Crystal & Space group & Case & Method & Remark & Result \\
\hline
InGaZnO₄ in a low-density amorphous state at 5.53 g/cm³ & - & O atom (bonded to 2 In and 1 Ga; 2.83 Å from the defect) at an O vacancy holding one H (charge -1; as H on metal; the missing O was bonded to 3 In and 1 Ga; nearest metals Ga at 1.9 Å, In at 2.6 Å, In at 2.7 Å, In at 3.1 Å and Ga at 3.2 Å) & r²SCAN & not checked against measurements; a learned potential made the glass; metals trap two of the electrons, and in HSE06 such forms are almost never as stable as charge +1; includes a lasting rearrangement of the glass; without the cell's charged background, about 0.2 eV higher per unit of positive charge; with the core hole its sign may differ & O 1s BE shift (initial state only) vs. mean O BE of the defect-free film 0.21 eV; defect-induced initial-state shift in the O 1s binding energy of the same atom 0.26 eV \\
hydroxylated wz-ZnO(0001) with 5.6 OH per nm² in bridging positions & - & band of the symmetric Mo-O stretch of O bonded to Mo and Zn (mixed with the skeletal bend at Zn bonded to four O; one mode per cell) at the reacting site after the step O-H* + MoO2Cl2 → O-MoO2Cl* + HCl, computational cell 1.1 nm² in area & PBEsol & not checked against measurements; the slab has an unscreened polarization field; the product may have lower forms; rough, from few k-points & sum of the two in-plane components of the infrared intensity per cell 5.6 km/mol \\
lutetium-doped ZrO₂ in the polar Pca2_1 phase, Lu on 18.8% of cation sites with compensating V_O on 4.69% of O sites & - & no applied stress, one SQS realization with cell contents Zr₂₆Lu₆O₆₁ & r2SCAN+rVV10 & not checked against measurements; the polar phase is strongly distorted & average high-frequency dielectric constant ε∞ 4.82 \\
amorphous-phase Nb₂O₅ & - & reaction Nb-O + H2O → Nb-OH + H-O of one molecule with one Nb-O bond, in the reactant complex for cleavage of one typical Nb–O bond (length 2.05 Å, Nb–O–Nb angle 110°, Nb center bound to 7 O, departing O to 2 Nb) & r2SCAN+rVV10 & a learned potential made the glass; other bonds change too & net charge on the attacked Nb by Bader partitioning 2.85 e; Bader charge on the leaving O atom -1.05 e; Bader effective charge of the O atom originating from the molecule -1.27 e; partial charge (Bader) on the transferred H 0.67 e \\
In-Ga-Zn oxide (amorphous, 1:1:4 metal atomic ratio) & - & In atom (bonded to 6 O; 3.64 Å from the defect) at an O vacancy (charge 0; the missing O was bonded to 1 Ga and 2 Zn; nearest metals Zn at 1.5 Å, Ga at 1.6 Å, Zn at 1.8 Å, Zn at 3.4 Å and In at 3.6 Å) & LAK on r2SCAN geometries & such values missed their lab check, which had only other elements; a learned potential made the glass & ¹¹⁵In nuclear quadrupole coupling constant (C_Q) -167 MHz \\
gaseous Sn(SH)2 & - & name: bis(sulfanyl)tin & ωB97M-V//ωB97X-D3(BJ) & not checked against measurements & ionization energy without geometry relaxation 9.05 eV; IP_ad 8.80 eV; electron affinity (vertical) 0.84 eV; EA_ad 1.17 eV; vertical detachment energy (VDE) of the anion 1.52 eV \\
O-deficient, Pb-doped monoclinic Hf₀.₅Zr₀.₅O₂ (P21/c), 6.25% of cation sites holding Pb and 3.12% of O sites empty for charge neutrality & - & no applied stress, one SQS realization with cell contents Hf₁₅Zr₁₅Pb₂O₆₂ & HSE06 & not checked against measurements & average high-frequency dielectric constant ε∞ 4.51 \\
tetragonal (P42/nmc) ZrO2 with Sr on 6.25% of the cation sites and compensating vacancies on 3.12% of the O sites & - & clamped to the polar phase's (111) plane at +2% biaxial strain, in its own lowest orientation, one quasi-random Zr30Sr2O62 cell & r²SCAN & not checked against measurements; the tetragonal cell is distorted, and is tetragonal only on average & average high-frequency dielectric constant ε∞ 4.86 \\
α-PbO₂-type polymorph of TiO₂ with 1 substitutional Ge (Ti site) per 8 TiO₂ units & - & cell and ions fully relaxed at 0 GPa, C2 & r2SCAN+rVV10 & not checked against measurements; the α-PbO2-type cell's phonons weren't tested & mean distance between titanium and its coordinating neighbours 1.941 Å; effective coordination number (ECoN) of Ti 5.6; mean distance between germanium and its coordinating neighbours 1.899 Å; effective coordination number (ECoN) of Ge 5.9 \\
zinc-blende InSb & F-43m & interstitial B, in the growth that favours it most, with chemical potentials relative to the elements of 0 eV for B & r2SCAN+rVV10 with HSE06 band edges & an unsure finite-size correction; a lower state may be missing; not checked against measurements & defect formation energy at the valence band maximum (q = +1) 3.19 eV; defect formation energy at the valence band maximum (q = -1) 4.44 eV; formation energy with the Fermi level at midgap 3.37 eV \\
Cd + Te system (two neutral atoms in free space) & - & lowest-lying state found, classical elastic scattering, repulsive part of the interaction, vs. relative kinetic energy & scalar-relativistic CCSD(T) & not checked against measurements & momentum-transport cross section for collisions at 100 eV 5.43 Å² \\
Cu(100), with half a layer of Cl in fourfold hollows (c(2×2)) & - & reaction Cl* + H2 → H* + HCl, 1.01 nm² surface unit cell, gas-phase pressure of 10 Pa & transition-state theory on r2SCAN+rVV10 & this method missed its lab check on barriers & log₁₀ of the net reaction rate per surface site (s⁻¹) at 150 °C, side reactions ignored -13.0; log₁₀ of the net reaction rate per surface site (s⁻¹) at 250 °C, side reactions ignored -10.1; log₁₀ of the net reaction rate per surface site (s⁻¹) at 350 °C, side reactions ignored -8.1; log₁₀ of the net reaction rate per surface site (s⁻¹) at 450 °C, side reactions ignored -6.6 \\
beta-silicon nitride & - & antisite Si on the N sublattice, 3-coordinate N site, mean N–Si bond length 1.74 Å, spin-only moments 1 μB (charge 0) and 0 μB (charge -1), charge 0 in a higher-lying local minimum & r²SCAN & one charge is never the lowest (negative U); this method missed its lab check & (−/0) CTL above the VBM 1.89 eV; (−/0) CTL below the CBM 3.10 eV \\
monoclinic hafnium oxide & - & Tc substitutional on Hf, most favourable atomic arrangement for each defect charge & r²SCAN & not checked against measurements & defect relaxation volume in charge state +1 at EF = E_VBM -5.9 Å³; V_rel (q = +1, EF = CBM) -5.0 Å³ \\
F occupying the oxygen site in a-In₂O₃ & - & replacing O that was bonded to In at 2.05, 2.11, 2.20 and 2.23 Å, Fermi energy at the conduction band edge, with respect to ½F₂ and ½O₂ & r²SCAN & a learned potential made the glass; not checked against measurements; one site in one model; the ion has left its site, so it's more like an interstitial near a neutral vacancy; in a larger cell the conduction band may take its electrons & formation energy at charge -1 0.96 eV \\
OH-covered a-SiO₂ with 4.1 OH nm⁻² & - & reaction O-H* + (O)2SiCl2* → (O)3SiCl* + HCl (later ligand exchange; following O-H* + SiCl4 → O-SiCl3* + HCl and then O-H* + O-SiCl3* → (O)2SiCl2* + HCl; the grafted Si is bonded to two O of the surface), slab model with a 1.45 nm² lateral cell & HSE06-D3(BJ)//r2SCAN+rVV10 & not checked against measurements; may be largely strain; one patch of a glass that a learned potential made & reaction energy including product desorption 1.15 eV; reaction energy to the adsorbed products, before desorption 0.84 eV; product desorption energy 0.30 eV \\
reaction Mo((CH3)3CN)2(N(CH3)2)2(NH2)* → Mo((CH3)3CN)2(N(CH3)2)2(NH)* + H* on Mo/N-terminated β-Mo2N(001) & - & - & optB88-vdW//rev-vdW-DF2 & the same calculation in rev-vdW-DF2 missed its lab check & reaction barrier measured from the adsorbed reactant 1.23 eV \\
oxidation of the Si-Si bond in the silicon cluster model Si(SiH₃)(OH)₂-SiH₃ by aqueous H₂O₂/HF & - & 1 mol dm⁻³ preassociated etchant, 3 further water molecules treated explicitly, oxidation in more than one elementary step & ωB97M-V/C-PCM//B3LYP-D4 & this method missed its lab check; the change with temperature is unreliable & log₁₀(k_TST/s⁻¹) per bond (80 °C, [preassociated etchant] = 1 M) -2.6 \\
one carbon atom incorporated in delta-phase Ni₂Si at the silicon lattice site 3.1 Å below the (100) surface terminated by nickel & - & b < a < c setting & rev-vdW-DF2 & this method missed its lab check on pure metals; the clean slab may be magnetic & ΔEf(C_Si) vs. CH₄(g) − 2 H₂(g) and solid Si 4.25 eV \\
NaCl-type GaN with Sc substituting 41.7% of the cations & - & no applied stress, one SQS realization with cell contents Ga₂₈Sc₂₀N₄₈ & LDA & the same calculation in r2SCAN+rVV10 missed its lab check & energy difference from the wurtzite phase, E − E_wurtzite 222.7 meV per formula unit \\
regular Al-O bond near the interface of orthorhombic Hf0.5Zr0.5O2(100) on amorphous Al2O3 & - & 1.1 Å into the amorphous Al2O3 from interface 1, total charge 0, reaction: Al-O + H2 → Al-H + H-O & HSE06 & one path at one site in one model; not checked against measurements & relative energy of the initial state (zero: separated neutral site and H₂ gas molecule) 1.96 eV; ΔETS vs. neutral site + H₂(g) 2.55 eV; relative energy of the final state (zero: separated neutral site and H₂ gas molecule) 2.11 eV \\
abstraction SiH₃N(CH₃)₂(g) + CH₃(g) → SiH₂N(CH₃)₂(g) + CH₄(g) & - & - & ωB97X-D3(BJ) & - & reacting Si-H bond length in reactant 1 1.49 Å; Mayer bond order (MBO) of the reactive Si–H bond in the first reactant 0.95; Si Hirshfeld charge (first reactant) 0.34 e \\
indium phosphide (InP) & - & W substitutional on In & DD-RSH-CAM & - & highest stable charge state 1 e; lowest stable charge state 0.00 e \\
rutile titanium dioxide & P4₂/mnm & O monovacancy, charge +1, spin 1/2, about Cs symmetry, nucleus: O with 3 Ti at 1.75 to 2.03 Å, 2.03 Å from the atom with the most spin & r2SCAN on HSE06 geometries & the defect's images may have set the spin's place; its structure isn't quite that of the measured centre & ¹⁷O nuclear quadrupole coupling e²Qq/h 1.23 MHz; Voronoi atomic spin population ρ 0.011 electrons \\
surface-bound Al(C₂H₅)Cl₂ on aluminum-terminated RuAl(100) & - & - & RPBE//rev-vdW-DF2 & the same calculation in rev-vdW-DF2 missed its lab check & adsorption energy ΔE_ads (exothermic negative) -1.30 eV; E_f (vs. Al(s), CH₄(g), HCl(g), H₂(g)) -1.80 eV \\
porous methylated silica glass (SiCOH) containing two CH3 groups per three Si (modeled by Si₂₇C₁₈O₄₅H₅₄) & - & reaction Si-O + HBr → Si-Br + H-O of one molecule with one Si-O bond, for one representative 1.61 Å Si–O bond, attacked Si coordinated by 4 O, leaving O by 2 Si, Si–O–Si angle 143° & rev-vdW-DF2 on r2SCAN+rVV10 geometries & barely checked against measurements; the glass is a bond-switching model; probably about 0.2 eV too low, to judge by coupled cluster on molecules; the highest of 2 saddles & relative TS energy ΔETS (w.r.t. the gas-phase reactant and guest-free glass) 1.22 eV; energy barrier relative to the most stable pre-reaction complex at the bond 1.59 eV \\
decomposition of adsorbed SiCl₃I to adsorbed SiCl₃ and adsorbed I on silicon-terminated HfSi(210) (indexed with b < c < a) & - & - & optB88-vdW//rev-vdW-DF2 & not checked against measurements; an adsorbate has partly split & reaction energy at infinite separation of the adsorbed species -0.95 eV \\
NO adsorbed on Hf/N-terminated HfN(100) & - & slab area 1.03 × 10⁻¹⁴ cm² per cell & harmonic free energies on RPBE//rev-vdW-DF2 & not checked against measurements; rough, and ignores reactions & θeq(400 °C, 10 Pa NO) 3.9 per nm² \\
diamond cubic Si & Fd-3m & C on Si's site next to interstitial F, charge 0, spin 1/2, about Cs symmetry, nucleus: C with 4 Si at 1.95 to 2.01 Å, part of the defect, 1.95 Å from the atom with the most spin & r2SCAN on HSE06 geometries & this charge is never the stable one; probably depends on the cell's size; in a test radical the isotropic part was over 25% off the all-electron value & carbon-13 contact hyperfine coupling 92.7 MHz; axial component b of the carbon-13 hyperfine tensor (A∥ = a + 2b) 0.63 MHz \\
isolated H₂O molecule on a freestanding monolayer of hexagonal BN with a four-atom nanopore (one nitrogen atom and its three neighbors missing) whose 6 rim atoms are replaced by oxygen & - & at the top of the permeation barrier & r2SCAN+rVV10 & - & ν_harm of the permeant's 7th highest vibration with the membrane immobilised 339 cm⁻¹; ν_harm of the permeant's 8th highest vibration with the membrane immobilised 282 cm⁻¹; ν_imag along the path (sheet atoms frozen) 147 cm⁻¹ \\
Si-doped polar orthorhombic ZrO₂ (Pca2₁) with Si on 6.25% of cation sites & - & fully relaxed (zero stress), one Zr₃₀Si₂O₆₄ SQS realization, single ferroelectric domain, Voigt axes 1 ∥ long lattice vector and 3 ∥ P counted from fluorite & r²SCAN & not checked against measurements; the polar phase is strongly distorted; uncertain, as one strain is very soft & piezoelectric modulus d33 -2.9 pm/V; piezoelectric modulus d31 -6.5 pm/V; piezoelectric modulus d32 -1.7 pm/V; piezoelectric modulus d15 -19.7 pm/V; piezoelectric modulus d24 11.1 pm/V \\
Cl⁻ production by DEA to gas-phase BiCl₃ with BiCl₂ as the neutral fragment & - & - & r2SCAN-D4//ωB97X-D3(BJ) & not checked against measurements & thermochemical onset at 0 K -0.44 eV \\